Calculated properties

compound & case & method & remark & result \\
\hline
a C dangling bond (backed by three Si, a C adatom over a second-layer C) with added Cl near the interface of SiO2 on the polar faces of 4H-SiC & 0.4 Å into the amorphous SiO2 from interface 1, the Si face, (0001), of 4H-SiC against SiO2 & TASK & one site in one model; a metastable level in HSE06; a lower structure may be missing; the passivant also bonds to other atoms; the defect moves or rebonds away from this site; a nearby site is lower; a lower state of another sort isn't counted; the same calculation in HSE06 missed its lab check & Fermi level above the 4H-SiC VBM at which charge states +2 and +1 have equal formation energy 1.42 eV \\
near-interface O vacancy in Al2O3/4H-SiC(0001) & 0.8 Å into the amorphous Al2O3 from interface 1, the Si face, (0001), of 4H-SiC against Al2O3 & HSE06 hybrid DFT & one site in one model; a metastable level; includes a wider rearrangement of the stack; this method missed its lab check & Fermi level above the 4H-SiC VBM at which charge states +1 and 0 have equal formation energy 1.04 eV; Fermi level above the 4H-SiC VBM at which charge states -1 and -2 have equal formation energy 2.49 eV \\